Simulation summary

r²SCAN run on Sn4As3S (Amm2, No. 38) finished: theoretical density = 6.31 g/cm³
r²SCAN run on Ba2SrTaO6 (C2/m, No. 12) finished: theoretical density = 6.47 g/cm³
r2SCAN+rVV10 run on CH5MnO4P (Pnma) (remark: elastically unstable) finished: theoretical density = 2.35 g/cm³
r2SCAN+U run on Mg2Ti7O15 (P2_1/m, No. 11) finished: theoretical density = 3.75 g/cm³
r²SCAN run on TiTa5C3 (C2/m) finished: theoretical density = 13.2 g/cm³
r²SCAN run on Mg3ZrAu2 (Pmc2_1, No. 26) finished: theoretical density = 8.03 g/cm³
r2SCAN+rVV10 run on BaAgAsS3 (C2/m) finished: theoretical density = 4.63 g/cm³
r²SCAN run on Y3MgPd8 (R3m, No. 160) finished: theoretical density = 8.66 g/cm³
r²SCAN run on SrGaTeO5 (C2/c, No. 15) finished: theoretical density = 5.36 g/cm³
r²SCAN run on CeRu2Ge2 (I4/mmm, No. 139) finished: theoretical density = 8.87 g/cm³
r²SCAN run on ScRh6Sn4 (P-6m2) finished: theoretical density = 9.66 g/cm³
r2SCAN+U run on MnGeF4 (C2/c, No. 15) finished: theoretical density = 4.12 g/cm³